First-principles data

| crystal | symmetry | system | functional | remark | result |
|---|---|---|---|---|---|
| V2S5 | P21/m, #11 | (001)-plane biaxial strain: +0.5% | rVV10 | - | volume 21.0 Å3/atom |
| CdHgZn2S4 | R3m | -1.5% uniaxial strain along [11-20] | MACE-MPA-0 (machine-learned potential) | - | volume 23.2 Å3/atom |
| Rb3YCl6 | R-3, #148 | using the Rb3YBr6 cell parameters | HSE03 | - | theoretical Eg (direct) 5.907 eV |
| YScSe2 | P4/mmm, #123 | - | PET-OMat-S (machine-learned potential) | - | lowest optical-branch frequency at the BZ center (negative for an imaginary mode) 29.93 cm⁻¹ |
| Hf3Ge3N8 | R-3m | - | DFT (r2SCAN) | doubtful: two programs disagree under PBEsol | E_f -0.76 eV per atom |
| Ca4B2O6BrCl | P3m1, #156 | - | DFT (r2SCAN) | without LO-TO splitting | highest optical phonon frequency at Γ 1283 cm⁻¹ |
| TaZr2Mo5 | I4/mmm, #139 | - | hybrid DFT (HSE06) | - | E_f 0.02 eV per atom |
| AgBS2 | C2/c, #15 | (001)-plane biaxial strain: -3% | MS1 | - | theoretical Eg (direct) 2.218 eV |